DFT results

compound & symmetry & system & method & remark & result & experiment \\
\hline
Re2Co4TlGa & No. 166 & - & r2SCAN & not the ground state; doubtful: it includes the strain energy of another functional's geometry & energy of formation 0.4 eV/atom & - \\
HgCdSeTe & R3m & on the lattice of HgZnSeTe & PBE & - & mean distance to the nearest neighbour 2.660 Å; mean distance from the Cd site to its 4 nearest neighbours 2.673 Å & - \\
ordered In0.5Al0.5N & No. 156 & uniaxial ε_[0001] = +3%, ε⊥ = 0 & PBE & doubtful & static permittivity 13 & - \\
In2GaAs3 & I-4m2 & -2.4% biaxial strain in the (001) plane & LDA & - & lowest optical phonon at the zone centre (negative if imaginary) 46.71 cm⁻¹ & - \\
La2ScAlO6 & P4/mmm & - & HSE03 & - & computed smallest direct gap 4.117 eV & - \\
rock-salt KI & - & 2 GPa & r2SCAN & - & melting point 1167 K & KI (Fm-3m) at ambient pressure: melting point 686 °C (Tl-activated) \\
ordered Sn0.75Si0.25O2 & No. 148 & ε_[11-20] = +1%, uniaxial & MACE-MPA-0 (machine-learned potential) & - & volume 10 Å³/atom & - \\
CoCuGeSi & No. 6 & uniaxial ε_[010] = +1.6%, ε⊥ = 0 & PBEsol & - & mean distance to the nearest neighbour 2.318 Å; shortest distance from Ge to its first shell of neighbours 2.321 Å; longest distance from Ge to its first shell of neighbours 2.788 Å & - \\
ZrTe2 & No. 164 & - & LDA & - & density of states within about 0.2 eV of the Fermi level 0.343 states/eV per atom; mean Fermi velocity 5.348 10⁵ m/s & - \\
PtCo2Si6 & No. 164 & - & PBEsol & - & lowest optical phonon at the zone centre (negative if imaginary) 72.82 cm⁻¹ & - \\
Ni2Zn3Si & No. 227 & - & PBE & - & net moment 0.0 μB/atom & - \\
ZnHfO3 & R3c & - & PBEsol & - & volume 12 Å³/atom & - \\